Simulation summary

Compound  Symmetry  System  Theory  Remark  Result
CdZnCuMgSe4  I-4, no. 82  -  MACE-MPA-0 (machine-learned potential)  -  bulk modulus 45 GPa
Sc2BaSnO6  R3  -  LAK  doubtful: it includes the strain energy of another functional's geometry  formation energy -3.1 eV per atom
NbYGe  P4/nmm, no. 129  -  PET-MAD-S 1.6 (machine-learned potential)  -  volume 21 Å³ per atom
Hg3SSe2  P31m, no. 157  -  PET-MAD-S 1.6 (machine-learned potential)  -  elastic constant C44 10.68 GPa; Poisson's ratio (Hill average) 0.377; longitudinal speed of sound in a polycrystal 2.938 km/s; transverse speed of sound in a polycrystal 1.304 km/s; elastic Debye temperature 143.3 K
FrBe2BO3F2  R32  -  HSE06+BSE  -  binding energy of the lowest direct exciton 0.926 eV; refractive index at 589 nm with excitons 1.592
ScZn2NiB  P4/mmm  -  DFT-r2SCAN  -  formation energy -0.1 eV per atom
MnAuCaSi2  I-4m2, no. 119  -  r²SCAN+rVV10  -  calculated band gap 0.0 eV
Zr3Ag2PdAl3  P-62m  on the lattice of Zr3Rh2PdAl3  DFT (LDA)  -  density of states within about 0.2 eV of the Fermi level 0.509 states/eV per atom